Simulation summary

crystal & case & method & remark & result \\
\hline
SiH$_2$N(C(CH$_3$)(NCH$_3$))(CH$_3$)* → SiHN(C(CH$_3$)(NCH$_3$))(CH$_3$)* + H* on the Ni(111) surface & - & rev-vdW-DF2 & not checked against measurements & surface reaction energy ΔE, each adsorbate in its own cell -0.26 eV \\
a-In–Ga–Zn–O with cation ratio In:Ga:Zn = 4:1:1 & O atom (bonded to 3 In; to 4 In without the defect; 2.56 Å from the defect) at an O vacancy holding one H (charge -1; as H on metal; the missing O was bonded to 3 In and 1 Ga; nearest metals In at 2.2 Å, In at 2.2 Å, Ga at 2.6 Å, In at 2.9 Å and In at 3.0 Å) & LAK on r²SCAN geometries & such values missed their lab check; a learned potential made the glass; metals trap two of the electrons, and in HSE06 such forms are almost never as stable as charge +1; includes a lasting rearrangement of the glass & ¹⁷O quadrupolar coupling constant C_Q 3.31 MHz \\